clean (10-10) surface of InN, reaction GaCl(g) → GaCl* (adsorption of a growth species), 1.61 nm² cell; r²SCAN+rVV10 (remark: not checked against measurements); adsorption energy (negative if bound) -2.38 eV